First-principles data

| Compound | Space group | System | Theory | Density of states within about 0.4 eV of the Fermi energy [states/eV per atom] |
|---|---|---|---|---|
| Li$_{4}$Mg$_{3}$Cd | No. 166 | V$_{Mg}^{×}$ (8-fold site), periodic cell with 32 atoms | LDA | 0.358 |